DFT results

At the PBEsol level, an AlIn₄P₃Sb₂(100) slab (space group #119) (6.4 Å thick layer) shows a surface energy of 0.6 J/m².
At the r²SCAN level, NiPdTi₂ (space group #65) shows a volume of 14 Å³ per atom.
According to PET-OMat-S (machine-learned potential), Al₃CN₂Ti₉ (space group #164) has an energy of formation of -0.9 eV per atom.
At the r²SCAN level, a Sn substitutional (site 1 of 2) in ST12 germanium (1 of 48 replaced) shows a lattice constant a of 5.967 Å, a lattice constant c of 7.136 Å, a mean distance from the doped site to its 4 nearest neighbours of 2.626 Å and a change in volume per atom of 0.928 %.
At the r²SCAN level, an Ag₃Te₂(001) slab (space group #113) (10.2 Å thick layer) shows a density of states within about 0.2 eV of the Fermi level of 0.622 states/eV per atom.
At the LDA level, CuFe₂Ti₂Zr (space group #107) shows a reflectance at 589 nm of 56.12 %, a refractive index at 589 nm of 3.774, an extinction coefficient at 589 nm of 3.407, a refractive index at 193 nm of 0.926 and an extinction coefficient at 193 nm of 2.314.
According to TM, In substituting for Sn (11-fold site) in Sr3Sn5 (space group Cmcm) (1 in 20) (remark: doubtful: it includes the strain energy of another functional's geometry) has a substitution energy of 0.4 eV.
At the HISS level, a K₂NaNbSe₄(100) slab (space group #121) (4.0 Å thick layer) shows a calculated smallest direct gap of 3.086 eV.
According to r²SCAN, Co₂₁NiPt₂ (space group #71) has a density of states within about 0.4 eV of the Fermi level of 0.863 states/eV per atom, a spin polarisation near the Fermi level of -70.11 %, a largest spin moment on one atom of 2.005 μB and an energy of mixing from Co7Pt and Co7Ni in the Fm-3m structure of 1.482 meV/atom.
According to r²SCAN, TaCuAl2 (space group P4/mmm) has a lattice constant a of 3.940 Å and a lattice constant c of 3.780 Å.
At the HSE06 level, a neutral Pt interstitial in Ba6PtAu2Zn (space group R3) (30-atom cell, from the pure elements) (remark: doubtful: it includes the strain energy of another functional's geometry) shows a defect formation energy of -1.6 eV.
According to PBEsol, Ni replacing Fe in CoFe₃Nb₂ (space group #166) (1 of 12 replaced) has a density of states within about 0.4 eV of the Fermi level of 1.314 states/eV per atom, a spin polarisation near the Fermi level of -1.23 % and a largest spin moment on one atom of 1.171 μB.
At the PET-MAD-S 1.6 (machine-learned potential) level, Ga₂PdY (space group #63) shows a volume of 18 Å³ per atom.
According to HSE06, the (010) surface of IrSn4 (space group Ccce) (5.7 Å film) has a work function of 4.2 eV.
At the HSE06+D3(BJ) level, a sheet of Hf2TiTe6 (space group C2/m) (2 layers) shows a calculated band gap of 0.0 eV.
According to r²SCAN, AlAs₃Ga₆P₄ (space group #44) has a lattice constant a of 3.921 Å, a lattice constant b of 3.921 Å and a lattice constant c of 38.82 Å.